DFT results

According to PET-OMat-S (machine-learned potential), cubic ZrO2 has a min. optical phonon freq. at Γ (imag. as negative) of 224.5 cm⁻¹. According to GGA-PBEsol, BaIrRhB2 in I-4m2 has a min. optical phonon freq. at Γ (imag. as negative) of 77.89 cm⁻¹, a phonon-limited basal-plane resistivity at room temperature of 24.51 uOhm cm, a phonon resistivity ρ_ph parallel to c at room temperature of 40.95 uOhm cm, an EPC constant λ of 0.265 and a mean free path of electrons at room temperature of 11.69 nm.